DFT-r2SCAN run on SrZn₂Al₅ [Immm, orthorhombic], (010)-oriented surface, t_film = 7.3 Å finished: surface energy = 0.90 J/m2
BLYP run on PdAuIn₂ [P3̄m1, trigonal], (101̄0)-oriented surface, t_film = 3.6 Å (remark: doubtful: it includes the strain energy of another functional's geometry) finished: surface energy = 0.56 J/m2
DFT-r2SCAN run on BaRh2Sb [R-3m], (10-10) surface, 3.9 Å film finished: surface energy = 1.11 J/m2
DFT-HSE06 run on Sc4Zr [I4/m], (110) surface, 15.2 Å film (remark: doubtful: it includes the strain energy of another functional's geometry) finished: surface energy = 1.30 J/m2
DFT-HSE06 run on IrZn₂Ge [P6₃/mmc, hexagonal], (0001)-oriented surface, t_film = 16.4 Å (remark: doubtful: it includes the strain energy of another functional's geometry) finished: surface energy = 1.14 J/m2
DFT-HSE06 run on PdAu2Sn4 [C2/m], (010) surface, 4.2 Å film (remark: doubtful: it includes the strain energy of another functional's geometry) finished: surface energy = 0.68 J/m2
rev-vdW-DF2 run on CoPdSb₂ [P3̄m1, trigonal], (101̄0)-oriented surface, t_film = 17.1 Å (remark: doubtful: it includes the strain energy of another functional's geometry) finished: surface energy = 1.07 J/m2
DFT-PBEsol run on Ti₂GeO₆ [P4₂/mnm, tetragonal], (001)-oriented surface, t_film = 8.8 Å finished: surface energy = 1.77 J/m2
DFT-r2SCAN run on SrCuGe [I41md], (110) surface, 12.1 Å film finished: surface energy = 0.88 J/m2
MACE-MPA-0 (machine-learned potential) run on SnO [P2₁2₁2₁, orthorhombic], (010)-oriented surface, t_film = 8.2 Å finished: surface energy = 0.47 J/m2
DFT-PBEsol run on MgLaCuGa₂ [I4̄m2, tetragonal], (100)-oriented surface, t_film = 8.5 Å finished: surface energy = 1.16 J/m2
DFT-r2SCAN run on MnFe₃Ni₂ [P4mm, tetragonal], (110)-oriented surface, t_film = 4.0 Å (remark: doubtful: this method may have relaxed the cell to another structure than the given one) finished: surface energy = 2.10 J/m2
DFT-HSE06 run on FeRhCo₂ [I4̄m2, tetragonal], (100)-oriented surface, t_film = 5.4 Å (remark: doubtful: it includes the strain energy of another functional's geometry) finished: surface energy = 1.94 J/m2
DFT-HSE06 run on SrMgAg₂Zn₂ [P3̄m1, trigonal], (112̄0)-oriented surface, t_film = 4.5 Å (remark: doubtful: it includes the strain energy of another functional's geometry) finished: surface energy = 0.78 J/m2
MACE-MPA-0 (machine-learned potential) run on VIr8 [I4/mmm], (100) surface, 8.1 Å film finished: surface energy = 2.93 J/m2
DFT-r2SCAN run on Ti₂V₂GaS₈ [Imm2, orthorhombic], (110)-oriented surface, t_film = 4.8 Å finished: surface energy = 0.36 J/m2